Simulation summary

At the r2SCAN+rVV10 level, cubic ScIrCoGe [F-43m] shows a density of states within about 0.2 eV of the Fermi energy of 0.291 states/eV per atom, an average vF of 5.255 10⁵ m/s, a degree of spin polarisation around EF of 80.87 % and a maximum spin magnetic moment on a single atom of 1.296 μB.
At the PBEsol level, cubic Ti3Sb [Pm-3n] shows a density of states within about 0.2 eV of the Fermi energy of 1.646 states/eV per atom.